Task: estimate the r2SCAN with semicore states result for an In atom (bonded to 5 O at 2.07 to 2.22 Å) in a-InGaZnO₄ at a low density of 5.24 g/cm³ (sample 8, generated by quenching, no defect introduced) (remark: such values missed their lab check, which had only other elements; a learned potential made the glass).
Answer: C_Q (e²qQ/h) of ¹¹⁵In 283 MHz